| Formula | Symmetry | Case | Functional | E_vac − EF [eV] | experiment |
|---|---|---|---|---|---|
| FeB-type TiSi | Pnma | (010) surface, 3.6 Å film | RPBE | 4.16 | - |
| monoclinic HfNiPZr(0 1 0) surface | P2₁/m, no. 11 | 3.6 Å slab | GGA-PBE | 3.58 | - |
| orthorhombic Ge₃Y(0 0 1) surface | Cmcm, no. 63 | 5.8 Å slab | r2SCAN meta-GGA | 4.10 | - |
| fcc copper(1 1 0) surface | - | 5.0 Å slab | WC | 4.54 | work function = 4.48 eV (fcc, single crystal, (110) face, photoemission) |